## VGe2W3 (P4/mmm, No. 123)
r2SCAN+SOC results
ΔE_f: 0.3 eV/atom

## CsGeO6I (P312)
HSE06 hybrid DFT results
ΔE_f: -1.1 eV/atom